Simulation summary

Crystal  Symmetry  Functional  Remark  Average electron effective mass [m_0]
V$_4$CrTe$_4$  I4/m, tetragonal  BEEF-vdW  doubtful: the gap is so narrow that the bands may be inverted  0.98